Within r2SCAN, a (10-11)-oriented C14 WBe2 surface (outermost layer WBe, subsurface Be) is found to have a work function of 4.6 eV.
a (211)-oriented Cu3 Sb4 Y3 surface in I-43d, no. 220 (outermost layer Sb, subsurface Y) was studied in r2SCAN, where its work function equals 3.8 eV.
a (100)-oriented B2 Rh5 Sc2 Ti1 surface in P4/mbm, no. 127 (outermost layer B, subsurface Rh) was studied in r2SCAN, where its work function equals 4.8 eV.
a (110)-oriented Al16 Rh7 Ti6 surface in Fm-3m, no. 225 (outermost layer Ti2Rh3Al8, subsurface Ti2Al2) was studied in r2SCAN, where its work function equals 4.5 eV.